{"compound": "hexagonal gallium nitride", "system": "B_Ga-B_Ga complex, charge +1, spin 1/2, about C1 symmetry, nucleus: Ga with 4 N at 1.93 to 2.00 Å, 2.0 Å from the atom with the most spin", "method": "PBEsol on HSE06 geometries", "remark": "the isotropic part lacks core polarization", "isotropic hf interaction constant a of ⁶⁹Ga [MHz]": -83.0, "dipolar hyperfine coupling T(⁶⁹Ga) (A∥ = A_iso + 2T) [MHz]": -1.34}
{"compound": "neutral Ar atom interacting with a neutral Bi atom in vacuum", "system": "lowest electronic state found, head-on collision, by centre-of-mass energy", "method": "scalar-relativistic LDA", "remark": "not checked against measurements", "minimum interatomic separation R_min in a collision at 300 eV [Å]": 0.888, "minimum interatomic separation R_min in a collision at 1000 eV [Å]": 0.636, "minimum interatomic separation R_min in a collision at 3000 eV [Å]": 0.4439}